With r2SCAN+rVV10, we obtain for Cd2MgPd5 (No. 139) a formation energy from the elements of -0.47 eV per atom.

Calculations on CdF6Rh (No. 163) with MACE-MPA-0 (machine-learned potential) yield a bulk modulus K of 29 GPa.

Calculations on CsGdO2 (No. 194) with r2SCAN yield a cell volume per atom of 19.1 Å³ per atom.

With r2SCAN, we obtain for Ruddlesden-Popper Ba4O10Pb3 a density of electronic states g(E) within roughly 0.4 eV on either side of the Fermi level of 0.327 states/eV per atom.

With PBEsol, we obtain for CaCr2O8Sr (No. 119) a second-order elastic constant C33 of 181.5 GPa, a second-order elastic constant C44 of 27.73 GPa, a Poisson's ratio (Voigt–Reuss–Hill average) of 0.343, an aggregate compressional wave velocity VP of 5.429 km s⁻¹, an isotropic aggregate VS of 2.653 km s⁻¹ and an elastic Debye temperature θD of 364.8 K.

With PBEsol, we obtain for YbSb2O4I (P4/mmm) a formation energy from the elements of -1.86 eV per atom.

Calculations on ScNi2Zn (P4/mmm) with HSE06 yield a formation energy from the elements of -0.41 eV per atom.

With rMS-RPBEl, we obtain for HfTiPt2S8 (P2/m) a calculated min. direct gap of 0.783 eV.

Calculations on SeZr3 (No. 63) with PBEsol yield a bulk modulus K of 122 GPa.

Calculations on IrCoCu2Al6 (P-3m1) (P-3m1 order with 33% unlike pairs) with HSE06 (remark: doubtful: it includes the strain energy of another functional's geometry) yield a total energy with respect to the P3m1-ordered phase of 0.442 meV/atom.

With rVV10, we obtain for C3H5NSe2 (No. 2) a min. optical phonon freq. at Γ (imag. as negative) of 36.64 cm-1.

With PBE0@PBE, we obtain for MgS6Zn5 (No. 156) a calculated min. direct gap of 4.221 eV.